Computed values

dissociation of adsorbed CH2OH into adsorbed CH2 and OH on the Al-terminated Al3Ti(110) surface / RPBE//rev-vdW-DF2 / activation barrier relative to the adsorbed reactant 0.77 eV